Calculations on a bilayer of GaSe-type GaInS2 (S-Ga-In-S from the bottom) on ZrS2 in AbC BaaB stacking (bottom-up stacking notation, uppercase anions, strained into a commensurate 1×1 cell) with DFT-LDA (remark: not checked against measurements) yield an energy relative to AbC AccA stacking of 18.29 meV per unit cell, a van der Waals gap (distance between facing atomic planes) of 2.945 Å, a dipole potential step (upper vacuum relative to lower vacuum) of -444.6 mV, a frequency of the shearing vibration between rigid layers of 13.6 1/cm and a layer-breathing mode (LBM) frequency for rigid layers of 32.8 1/cm.